DFT-PBEsol gives Ta3NbW2Cu2 (space group Pmm2) an atomic volume of 15.7 Å3/atom.
AM05 predicts that NaLi2BiCl6 (space group R3) has an atomic volume of 24.0 Å3/atom.
DFT-r2SCAN predicts that BeAl2Te3Se (space group P1) has an atomic volume of 27.5 Å3/atom.
MACE-MPA-0 (machine-learned potential) gives IrRhPt4Al4 (space group C2/m) an atomic volume of 15.5 Å3/atom.